First-principles data

When orthorhombic TaIr in Cmmm is calculated with MACE-MPA-0 (machine-learned potential), the formation energy is -0.5 eV/atom.
We ran WC on MgFe2O3 in C2/m (remark: not the ground state; doubtful: it includes the strain energy of another functional's geometry) and found that its formation energy is -1.6 eV/atom.
We ran GGA-PBEsol on trigonal Hg3Se2Te in P3m1 and found that its formation energy is -0.2 eV/atom.
When monoclinic Ca4Au2BiP in P2/m is calculated with LDA (remark: doubtful: it includes the strain energy of another functional's geometry), the formation energy is -0.9 eV/atom.
When In4AlPSb4 in R3m is calculated with MS-B86bl (remark: doubtful: it includes the strain energy of another functional's geometry), the formation energy is -0.1 eV/atom.
We ran LDA on orthorhombic WMo2Si6 in C222 (remark: doubtful: it includes the strain energy of another functional's geometry) and found that its formation energy is -0.5 eV/atom.
When orthorhombic Ba2Ag in Amm2 is calculated with r²SCAN, the formation energy is -0.1 eV/atom.
We ran GGA-PBEsol on hexagonal CuIn in P6/mmm and found that its formation energy is 0.0 eV/atom.
When orthorhombic Ag2PbSe2Te in Cmc2_1 is calculated with r²SCAN, the formation energy is -0.1 eV/atom.
We ran PET-MAD-S 1.6 (machine-learned potential) on trigonal RbSi (rubidium silicide) in P3m1 (remark: doubtful: it includes the strain energy of another functional's geometry) and found that its formation energy is 0.1 eV/atom.
We ran vdW-DF-cx on hexagonal Ba2AuCuP2 in P-6m2 and found that its formation energy is -0.9 eV/atom.
We ran r²SCAN on tetragonal LaAgIn5 in P4/mmm and found that its formation energy is -0.4 eV/atom.
When orthorhombic CsLi2Sb in Pmmn is calculated with GGA-PBEsol, the formation energy is -0.6 eV/atom.
We ran r²SCAN on YAuInAl4 in P4/mmm and found that its formation energy is -0.3 eV/atom.
We ran PET-OMat-S (machine-learned potential) on tetragonal Hg4Cu in I4/mmm and found that its formation energy is 0.2 eV/atom.
We ran RPA@r2SCAN on tetragonal TlNbO3 (thallium niobate) in P4mm and found that its formation energy is -2.2 eV/atom.